Calculated properties

Crystal & System & Theory & Mean lattice thermal conductivity at 500 K by the Boltzmann equation in r2SCAN [W/(m K)] & Lattice thermal conductivity in its worst direction at 500 K by the Boltzmann equation in r2SCAN [W/(m K)] & Ratio of the best direction's lattice thermal conductivity to the worst's at 500 K by the Boltzmann equation in r2SCAN & Mean width of the phonons, as a share of their frequency, at 500 K by the Boltzmann equation in r2SCAN [%] & Share of the lattice thermal conductivity that is tunnelling between modes at 500 K by the Boltzmann equation in r2SCAN [%] \\
\hline
ilmenite-type SnCaO3 & temperature: 500 & Boltzmann equation in r2SCAN & 6.76 & 5.23 & 1.44 & 2.75 & 6.25 \\